formula	case	functional	remark	Si···Si separation between the attacked centre and the departing atom [Å]	r(Si_attacked–Br_molecule) [Å]	interatomic distance between the reacting molecule's Br and the migrating H [Å]	distance between the leaving-group silicon and the transferring hydrogen [Å]
amorphous SiOₓ with x = 1.75 (modelled as Si40O70)	reaction Si-Si + HBr → Si-Br + H-Si of one molecule with one Si-Si bond, at one 2.37 Å bond picked for a low transition state, with the attacked Si bonded to 3 O and 1 Si, and the leaving Si to 3 O and 1 Si at angles of 107°, 110° and 112° to the bond, in the product	r²SCAN+rVV10	the glass is a bond-switching model	3.70	2.21	2.74	1.44